Calculated properties

formula  symmetry  system  theory  work function [eV]
RhCuAl2  Fm-3m  (331) surface  r²SCAN+rVV10  4.66
L21 MnCo₂As  -  (100) facet  r2SCAN  4.86
ordered CuSe₀.₅S₀.₅  Pna2₁  (100) facet  r2SCAN  5.86
W2Be3Si  Cmcm  (010) surface  r2SCAN  4.78
scandium hafnium zirconium nitride Sc₆HfZr₂N₆  P-31m  (0001) facet  r²SCAN+rVV10  4.58
indium titanium sulfide InTi₃S₆  C2/m  (001) facet  r²SCAN+rVV10  4.39
hafnium vanadium silicide Hf₂V₂Si₃  P2₁/c  (320) facet  r2SCAN  4.30
Nb2CoOsSn2  I-42d  (103) surface, no spin  PBEsol  4.33
intermetallic La₂CuGa₃  P-6m2  (11-24) facet  r2SCAN  3.43
SrCoAl4  Cmcm  (010) surface, no spin  r2SCAN  3.88
intermetallic GdRh₃  R-3m  (10-11) facet  r2SCAN  3.21
TaPt  Pmma  (111) surface  PBEsol  4.62